## beta-gallium oxide, substitutional Pb on the Ga site, 6-fold O-coordinated Ga site, mean distance 2.00 Å, total magnetic moment 0 μB for q = +1 and 1 μB for q = 0
HISS results
remark: one charge is never the lowest (negative U); such values missed their lab check
vertical excitation energy from the defect level to the CBM, initial charge state 0: 2.64 eV

## SiH2I2* → SiH2I* + I* on Ru/Si-terminated RuSi(110) (CsCl-type) with 14.4 Si per nm² already adsorbed, 0.97 nm² of surface per periodic cell
RPBE//rev-vdW-DF2 results
remark: not checked against measurements; the surface itself rearranges
reaction energy with each species adsorbed separately: -0.68 eV

## 4H-silicon carbide, pair made of substitutional S on the C site and an interstitial O atom, 4H polytype, charge +1, spin 1/2, on the quasi-cubic site of C, about C1 symmetry, nucleus: C with 4 Si at 1.86 to 1.90 Å, 2.73 Å from the atom with the most spin
PBEsol on HSE06 geometries results
remark: this charge is never the stable one
isotropic ¹³C hyperfine coupling constant: 27.9 MHz
b(¹³C) (where A∥ = a + 2b): 6.28 MHz
Voronoi spin population of the atom: 0.061 electrons

## Pca2₁ HfO2 with Y on 6.25% and P on 6.25% of the cation sites, 0 GPa, Hf28Y2P2O64 quasirandom supercell, single configuration
DFT-PBEsol results
remark: not checked against measurements
lattice constant a: 5.266 Å
b-axis length: 5.060 Å
unit-cell edge c: 5.088 Å

## tetragonal (P42/nmc) Hf0.5Zr0.5O2 with N on 3.12% of the anion sites and compensating vacancies on 1.56% of the O sites, clamped to the polar phase's (001) plane at -2% biaxial strain, in its own lowest orientation, one quasi-random Hf16Zr16O61N2 cell
r2SCAN+rVV10 results
remark: the tetragonal cell is distorted, and is tetragonal only on average
mass per unit volume: 8.475 g/cc
effective polar phonon frequency: 233 cm-1

## Pca2₁ ZrO2 with 6.25% Sc on cation sites and 3.12% H on anion sites, cell relaxed to zero stress, single Zr30Sc2O62H2 SQS, all units switched together through Pbcm, oxygen penetrating the cation planes
HSE06 on r2SCAN+rVV10 geometries results
remark: not checked against measurements
switching barrier E_b: 154.7 meV per formula unit

## Si2Cl6* → SiCl2SiCl3* + Cl*, Ni/Si-terminated NiSi(111), 0.6 iPr-dad nm⁻² precoverage, 1.54 nm² cell, iPr-dad: 1,4-diisopropyl-1,4-diazabutadiene
rev-vdW-DF2 results
remark: this method missed its lab check on clean surfaces' barriers
E_a from the adsorbed reactant: 0.55 eV
E_TS − E(gas-phase reactant): -0.11 eV

## homogeneous gas-phase protolytic reaction between GeH2I2 and HI producing GeHI3 and H2
transition-state theory with Eckart tunneling on r2SCAN-D4//ωB97X-D3(BJ) results
remark: the same calculation in ωB97M-V missed its lab check on rates
log10 k at 100 °C (high-pressure limit, k in cm³ molecule⁻¹ s⁻¹): -33.0
log10 k at 200 °C (high-pressure limit, k in cm³ molecule⁻¹ s⁻¹): -28.8
log10 k at 300 °C (high-pressure limit, k in cm³ molecule⁻¹ s⁻¹): -26.0
log10 k at 400 °C (high-pressure limit, k in cm³ molecule⁻¹ s⁻¹): -24.0

## NiAl (nickel monoaluminide) in Pm-3m, Mg randomly substituted for Al, defect-to-lattice-site ratio 25.0:100, corresponding to 50% of the aluminum positions
r2SCAN on PBEsol geometries results
DOS at E_F: 0.50 states/(eV atom)

## otherwise hydrogen-terminated Si(110) surface, band of the Si-H stretch of SiH bonded to Ge and two Si (one mode per cell) beside the reacting site before the step SiH4(g) → SiH3* + H* (at two bonded surface atoms (bare Ge and bare Ge)), cell covering 1.3 square nanometres
rev-vdW-DF2 results
average bond length for the stretching mode: 1.511 Å

## O-site vacancy at the (100)-plane 180° domain wall in Pca2₁ orthorhombic HfO2, defect of charge +1 at the 3-coordinated O site (0.25, 0.75, 0.25) in paraelectric parent coordinates, one per 51 Å² of wall, tetragonal pattern unreversed, polar layers unshifted, oxygen staying within its cation tetrahedron as the wall advances
LDA on r2SCAN+rVV10 geometries results
remark: not checked against measurements; the wall slides freely from some places; the fixed cell favours places midway through a step; depends on the cell's width; uncorrected for its images' field, which can attract the wall
barrier to the wall stepping through the defect in the more favourable direction: 0.057 eV
energy barrier for the domain wall to step through the defect in the harder direction: 0.071 eV
highest overall energy barrier for domain-wall motion past the defect in the easier direction: 0.543 eV
E_a for domain-wall motion past the defect (overall, hard direction): 0.546 eV

## sphalerite (zinc sulfide), pair made of a S vacancy defect and an interstitial H atom, charge state -1, C_2v symmetry
RPBE at r2SCAN's lattice results
remark: the cell may be too small
average distance between the defect H and its 2 neighbouring Zn atoms in a supercell of 64 lattice sites sampled at a single k-point: 1.685 Å